## InMnF3 (C2/m), (100)-oriented surface, 16.2 Å thin film
r2SCAN meta-GGA results
remark: not the ground state
magnetization M: 1.00 μB per atom

## HfTiSe3Te (Pm), neutral Se vacancy (site 1 of 3), 24-atom cell, from the pure elements
r2SCAN meta-GGA results
remark: doubtful: it includes the strain energy of another functional's geometry
formation energy: 2.97 eV

## Ba2PN3 (P-1), (001)-oriented surface, 18.8 Å thin film
HSE06 hybrid DFT results
theoretical E_g: 2.80 eV

## AuO (P2_1/c), (110)-oriented surface, 14.0 Å thin film
HISS results
electron affinity (EA): 6.38 eV